compound & symmetry & theory & wavenumber of the lowest-lying optical phonon at the Brillouin zone centre (negative if imaginary) [cm^-1] \\
\hline
Ca6Sn2O & P-3m1 & PBEsol & 51.84 \\